r²SCAN predicts that rhombohedral Na2TlIn3 (R-3m) has an enthalpy of formation of -0.1 eV atom⁻¹.

r²SCAN predicts that monoclinic La4O4(SO4)S (C2) has an enthalpy of formation of -3.1 eV atom⁻¹.

r²SCAN gives hexagonal Ni3Al (P63/mmc) an enthalpy of formation of -0.4 eV atom⁻¹. Measurements on Ni3Al (Pm-3m) find a formation enthalpy of -153.1 kJ/mol.

r²SCAN gives orthorhombic BaZn2Sb2 (Pnma) an enthalpy of formation of -0.7 eV atom⁻¹.

HSE predicts that trigonal KY(SO4)2 (P-3m1) has an enthalpy of formation of -2.2 eV atom⁻¹.

r²SCAN gives tetragonal La2MnP2F2 (P-4m2) an enthalpy of formation of -2.5 eV atom⁻¹.

r²SCAN gives ilmenite-type MnGeO3 (R-3) an enthalpy of formation of -1.9 eV atom⁻¹.

r²SCAN predicts that cubic CaY3Se3 (Pm-3m) has an enthalpy of formation of -1.7 eV atom⁻¹.

r²SCAN predicts that Rb3Ba2BiI4 (P63/mmc) has an enthalpy of formation of -1.7 eV atom⁻¹.

r²SCAN predicts that monoclinic Ba2SbTe (C2/m) has an enthalpy of formation of -1.6 eV atom⁻¹.

r²SCAN predicts that rhombohedral PbPdF6 (R-3) has an enthalpy of formation of -1.8 eV atom⁻¹.

r²SCAN predicts that tetragonal Li15Y3Cu2 (P4/mmm) has an enthalpy of formation of 0.0 eV atom⁻¹.

r²SCANh predicts that monoclinic MnCrO4 (P2/c) has an enthalpy of formation of -2.0 eV atom⁻¹.

r²SCAN predicts that monoclinic Rb4CrSe3 (Cc) has an enthalpy of formation of -1.1 eV atom⁻¹.

r²SCAN predicts that Rb8LaFe (Fmmm) has an enthalpy of formation of 0.1 eV atom⁻¹.

r²SCANh predicts that Cu4B12S7 (I212121) has an enthalpy of formation of -0.4 eV atom⁻¹.